{"formula": "SiPN3", "sg": "No. 4", "xc": "r²SCAN+rVV10", "incompressibility [GPa]": 143}
{"formula": "zinc-blende GaN", "sg": "F-43m", "measured": "GaN (hexagonal, P63mc): bulk modulus 210 GPa (Voigt average of measured single-crystal stiffnesses)", "xc": "DFT-r2SCAN", "incompressibility [GPa]": 197}